DFT results

| crystal | space group | method | 2p orbital population per C atom (occupied states) | occupied C 2p band center relative to the valence band maximum [eV] | 1s orbital population per H atom (occupied states) | occupied H 1s band center relative to the valence band maximum [eV] | 2p orbital population per O atom (occupied states) | occupied O 2p band center relative to the valence band maximum [eV] |
|---|---|---|---|---|---|---|---|---|
| monoclinic C13H12O3 | P21 | r²SCAN+rVV10 | 2.8 | -4.83 | 0.7 | -5.69 | 4.6 | -4.08 |